* pseudomorphic In0.5Ga0.5As on InP(001), model's 16 In atoms bonded to two As and two P in the InP in a stack: PBEsol on HSE06 geometries (remark: atoms' shifts narrowly missed their lab check; one small model of the interface; the alloy is an ordered stand-in; includes this model's interface dipole) mean initial-state In 3d binding-energy shift (relative to the mean line inside the In0.5Ga0.5As) 0.04 eV, lowest initial-state In 3d binding-energy shift (relative to the mean line inside the In0.5Ga0.5As) 0.02 eV, highest initial-state In 3d binding-energy shift (relative to the mean line inside the In0.5Ga0.5As) 0.05 eV
* a-HfO₂/a-InGaZnO₄ stack, model's 8 In atoms bonded to five O in the amorphous InGaZnO4 in a stack: PBEsol on HSE06 geometries (remark: atoms' shifts narrowly missed their lab check; one small model of the interface) mean initial-state In 3d binding-energy shift (relative to the mean line inside the amorphous InGaZnO4) 0.10 eV, lowest initial-state In 3d binding-energy shift (relative to the mean line inside the amorphous InGaZnO4) -0.26 eV, highest initial-state In 3d binding-energy shift (relative to the mean line inside the amorphous InGaZnO4) 0.30 eV
* HfO₂/In-terminated InAs(001), model's 9 In atoms bonded to two As and two O in the InAs in a stack: PBEsol on HSE06 geometries (remark: atoms' shifts narrowly missed their lab check; one small model of the interface) mean initial-state In 3d binding-energy shift (relative to the mean line inside the InAs) -0.27 eV, lowest initial-state In 3d binding-energy shift (relative to the mean line inside the InAs) -0.62 eV, highest initial-state In 3d binding-energy shift (relative to the mean line inside the InAs) 0.06 eV